First-principles data

alpha-aluminum oxide, Cl_{O}-Ca_{Al}, charge +1, spin 1/2, about C1 symmetry, nucleus: Al with 6 O at 1.85 to 1.97 Å, 1.87 Å from the atom with the most spin by DD-PBE0 on HSE06 geometries (remark: the isotropic part lacks core polarization) → a_iso(²⁷Al) -12.7 MHz, ²⁷Al anisotropic hyperfine constant b (A∥ = a + 2b) 0.78 MHz
w-aluminum nitride, v_{N}-Zr_{Al}, charge -1, spin 1/2, about Cs symmetry, nucleus: Al with 4 N at 1.87 to 1.90 Å, 5.3 Å from the atom with the most spin, mean of 2 alike by DD-PBE0 on HSE06 geometries (remark: the isotropic part lacks core polarization) → a_iso(²⁷Al) 28.0 MHz, ²⁷Al anisotropic hyperfine constant b (A∥ = a + 2b) 1.86 MHz